Crystal	Space group	Theory	Direction-averaged hole mass mh (harmonic mean) [m₀]	Shear modulus (VRH average) [GPa]	Modulus of elasticity (Hill average) [GPa]	Stiffness matrix element C11 [GPa]	Stiffness matrix element C12 [GPa]
KLiZnSe2	I-4m2	SOGGA	0.858	16.33	41.35	72.47	9.58